First-principles data

Task: estimate the r2SCAN with spin–orbit coupling result for Hg3Te2I2 in C2/c.
Answer: valence spin splitting 0.00 meV, valence spin splitting coefficient α 0.00 eV Å, conduction spin splitting 0.00 meV and conduction spin splitting coefficient α 0.00 eV Å

Q: What does r2SCAN with spin–orbit coupling give for Cd3 Cs1 Na1 O4 in Cm, monoclinic?
A: The valence spin splitting is 0.00 meV, the valence spin splitting coefficient α is 0.07 eV Å and the conduction spin splitting is 0.00 meV.

Q: What does r2SCAN with spin–orbit coupling give for Ba1 Ga1 H5 in P21, monoclinic?
A: The valence spin splitting is 0.00 meV, the valence spin splitting coefficient α is 0.08 eV Å and the conduction spin splitting is 0.00 meV.

Task: estimate the r2SCAN with spin–orbit coupling result for La2 O12 Se3 in C2/c, monoclinic.
Answer: valence spin splitting 0.00 meV, valence spin splitting coefficient α 0.00 eV Å, conduction spin splitting 0.00 meV and conduction spin splitting coefficient α 0.00 eV Å

Task: estimate the r2SCAN with spin–orbit coupling result for KAuH2F8 in C2/m.
Answer: valence spin splitting 0.00 meV, valence spin splitting coefficient α 0.00 eV Å, conduction spin splitting 0.00 meV and conduction spin splitting coefficient α 0.00 eV Å

Q: What does r2SCAN with spin–orbit coupling give for Cl3 I4 Nb3 Te1 in P3m1, trigonal?
A: The valence spin splitting is 32 meV and the conduction spin splitting is 0.00 meV.

Q: What does r2SCAN with spin–orbit coupling give for F8 Si1 Sr2 in C2/m, monoclinic?
A: The valence spin splitting is 0.00 meV, the valence spin splitting coefficient α is 0.00 eV Å, the conduction spin splitting is 0.00 meV and the conduction spin splitting coefficient α is 0.00 eV Å.

Task: estimate the r2SCAN with spin–orbit coupling result for Ba1 Ge4 Rh2 S6 in Pbca, orthorhombic.
Answer: valence spin splitting 0.00 meV, valence spin splitting coefficient α 0.00 eV Å, conduction spin splitting 0.00 meV and conduction spin splitting coefficient α 0.00 eV Å

Task: estimate the r2SCAN with spin–orbit coupling result for Ag4SiO4 in P42/n.
Answer: valence spin splitting 0.00 meV, valence spin splitting coefficient α 0.00 eV Å, conduction spin splitting 0.00 meV and conduction spin splitting coefficient α 0.00 eV Å

Task: estimate the r2SCAN with spin–orbit coupling result for CsKCrO4 in P21/m.
Answer: valence spin splitting 0.00 meV, valence spin splitting coefficient α 0.00 eV Å, conduction spin splitting 0.00 meV and conduction spin splitting coefficient α 0.00 eV Å

Task: estimate the r2SCAN with spin–orbit coupling result for CsAgSe4 in P212121.
Answer: valence spin splitting 13 meV and conduction spin splitting 3 meV

Q: What does r2SCAN with spin–orbit coupling give for Li2AcPO in Cmcm?
A: The valence spin splitting is 0.00 meV, the valence spin splitting coefficient α is 0.00 eV Å, the conduction spin splitting is 0.00 meV and the conduction spin splitting coefficient α is 0.00 eV Å.

Task: estimate the r2SCAN with spin–orbit coupling result for P1 Pt1 Si1 in Pbca, orthorhombic.
Answer: valence spin splitting 0.00 meV, valence spin splitting coefficient α 0.00 eV Å, conduction spin splitting 0.00 meV and conduction spin splitting coefficient α 0.00 eV Å

Task: estimate the r2SCAN with spin–orbit coupling result for Fr2 Mg1 Te2 in Ibam, orthorhombic.
Answer: valence spin splitting 0.00 meV, valence spin splitting coefficient α 0.00 eV Å, conduction spin splitting 0.00 meV and conduction spin splitting coefficient α 0.00 eV Å

Task: estimate the r2SCAN with spin–orbit coupling result for Ca2 In6 O12 Ra1 in P-6, hexagonal.
Answer: valence spin splitting 2 meV and conduction spin splitting 0.00 meV

Task: estimate the r2SCAN with spin–orbit coupling result for Sr2SnO4 in Pbam.
Answer: valence spin splitting 0.00 meV, valence spin splitting coefficient α 0.00 eV Å, conduction spin splitting 0.00 meV and conduction spin splitting coefficient α 0.00 eV Å

Task: estimate the r2SCAN with spin–orbit coupling result for Cs3 H8 Na1 Zn2 in P-3m1, trigonal.
Answer: valence spin splitting 0.00 meV, valence spin splitting coefficient α 0.00 eV Å, conduction spin splitting 0.00 meV and conduction spin splitting coefficient α 0.00 eV Å

Q: What does r2SCAN with spin–orbit coupling give for As1 P1 Ru1 in Pmn21, orthorhombic?
A: The valence spin splitting is 44 meV and the conduction spin splitting is 17 meV.

Q: What does r2SCAN with spin–orbit coupling give for Cd2GeO4 in Fddd?
A: The valence spin splitting is 0.00 meV, the valence spin splitting coefficient α is 0.00 eV Å, the conduction spin splitting is 0.00 meV and the conduction spin splitting coefficient α is 0.00 eV Å.

Task: estimate the r2SCAN with spin–orbit coupling result for Br5 Te2 Zr1 in C2/m, monoclinic.
Answer: valence spin splitting 0.00 meV, valence spin splitting coefficient α 0.00 eV Å, conduction spin splitting 0.00 meV and conduction spin splitting coefficient α 0.00 eV Å

Q: What does r2SCAN with spin–orbit coupling give for B2 Ga1 O6 Sc1 in R-3, rhombohedral?
A: The valence spin splitting is 0.00 meV, the valence spin splitting coefficient α is 0.00 eV Å, the conduction spin splitting is 0.00 meV and the conduction spin splitting coefficient α is 0.00 eV Å.

Task: estimate the r2SCAN with spin–orbit coupling result for Cs2 O6 Pt1 Te1 in P-3m1, trigonal.
Answer: valence spin splitting 0.00 meV, valence spin splitting coefficient α 0.00 eV Å, conduction spin splitting 0.00 meV and conduction spin splitting coefficient α 0.00 eV Å

Q: What does r2SCAN with spin–orbit coupling give for Ca(PF6)F in P-1?
A: The valence spin splitting is 0.00 meV, the valence spin splitting coefficient α is 0.00 eV Å, the conduction spin splitting is 0.00 meV and the conduction spin splitting coefficient α is 0.00 eV Å.

Task: estimate the r2SCAN with spin–orbit coupling result for K2SnF6·H2O in Fddd.
Answer: valence spin splitting 0.00 meV, valence spin splitting coefficient α 0.00 eV Å, conduction spin splitting 0.00 meV and conduction spin splitting coefficient α 0.00 eV Å

Q: What does r2SCAN with spin–orbit coupling give for Al2 O7 Rb2 Sb2 in P-3m1, trigonal?
A: The valence spin splitting is 0.00 meV, the valence spin splitting coefficient α is 0.00 eV Å, the conduction spin splitting is 0.00 meV and the conduction spin splitting coefficient α is 0.00 eV Å.

Task: estimate the r2SCAN with spin–orbit coupling result for Ca2Bi2O5 in P21/c.
Answer: valence spin splitting 0.00 meV, valence spin splitting coefficient α 0.00 eV Å, conduction spin splitting 0.00 meV and conduction spin splitting coefficient α 0.00 eV Å

Task: estimate the r2SCAN with spin–orbit coupling result for Ca1 Hf1 N2 in R-3m, rhombohedral.
Answer: valence spin splitting 0.00 meV, valence spin splitting coefficient α 0.00 eV Å, conduction spin splitting 0.00 meV and conduction spin splitting coefficient α 0.00 eV Å

Task: estimate the r2SCAN with spin–orbit coupling result for Ca3 O6 U1 in R-3, rhombohedral.
Answer: valence spin splitting 0.00 meV, valence spin splitting coefficient α 0.00 eV Å, conduction spin splitting 0.00 meV and conduction spin splitting coefficient α 0.00 eV Å

Task: estimate the r2SCAN with spin–orbit coupling result for Ag2 As1 Cl6 Tl1 in R3, rhombohedral.
Answer: valence spin splitting 18 meV, valence spin splitting coefficient α 0.19 eV Å, conduction spin splitting 76 meV and conduction spin splitting coefficient α 0.51 eV Å

Task: estimate the r2SCAN with spin–orbit coupling result for S4 Ti1 Tl4 in P21/c, monoclinic.
Answer: valence spin splitting 0.00 meV, valence spin splitting coefficient α 0.00 eV Å, conduction spin splitting 0.00 meV and conduction spin splitting coefficient α 0.00 eV Å

Task: estimate the r2SCAN with spin–orbit coupling result for O7 Pt2 Sc2 in Fd-3m, cubic.
Answer: valence spin splitting 0.00 meV, valence spin splitting coefficient α 0.00 eV Å, conduction spin splitting 0.00 meV and conduction spin splitting coefficient α 0.00 eV Å

Q: What does r2SCAN with spin–orbit coupling give for RbAuH2F8 in C2/m?
A: The valence spin splitting is 0.00 meV, the valence spin splitting coefficient α is 0.00 eV Å, the conduction spin splitting is 0.00 meV and the conduction spin splitting coefficient α is 0.00 eV Å.